Computed values

Task: estimate the HSE06 result for cubic Ag3TaSe4 (space group P-43m).
Answer: net magnetization 0.00 μB per atom

Task: estimate the r2SCAN result for Li2Zr2Rh2TlBi (space group I-42d).
Answer: net magnetization 0.00 μB per atom

Task: estimate the r2SCAN+D4 result for cubic PtSiS (space group P2_13).
Answer: net magnetization 0.00 μB per atom

Task: estimate the r2SCAN result for rhombohedral Hf4C3 (space group R-3m).
Answer: net magnetization 0.00 μB per atom

Task: estimate the r2SCAN result for tetragonal BaPt2Be2 (space group I4/mmm).
Answer: net magnetization 0.00 μB per atom

Task: estimate the r2SCAN+rVV10 result for RbCuHfTe3 (space group Cmcm).
Answer: net magnetization 0.00 μB per atom

Task: estimate the r2SCAN+rVV10 result for rhombohedral Mo3As2Te2 (space group R3m).
Answer: net magnetization 0.00 μB per atom

Q: What does r2SCAN give for C40 vanadium disilicide (space group P6_422) (remark: the magnetic order is undecided)?
A: The net magnetization is 0.06 μB per atom.

Q: What does HSE06 give for Ca3SiO (space group Pnma)?
A: The net magnetization is 0.00 μB per atom.

Task: estimate the r2SCAN result for tetragonal YNbN2 (space group I4_1/amd).
Answer: net magnetization 0.00 μB per atom

Q: What does r2SCAN+rVV10 give for orthorhombic Hg2CdSe2S (space group Cmc2_1)?
A: The net magnetization is 0.00 μB per atom.

Task: estimate the r2SCAN+rVV10 result for orthorhombic Rb2In2TeS3 (space group Fmm2).
Answer: net magnetization 0.00 μB per atom